First-principles data

ωB97M-V//r2SCAN+rVV10 run on non-crystalline SiO2 with 4.1 surface OH groups per square nanometer, reaction O-H* + TiI4 → O-TiI3* + HI, 1.45 nm² cell (remark: r2SCAN+rVV10 missed its lab check on barriers; a lower path may exist; one patch of a glass that a learned potential made; the slab has a lower form) finished: activation energy Ea referenced to the adsorbed state = 0.60 eV, apparent activation energy relative to the separated reactants = -0.30 eV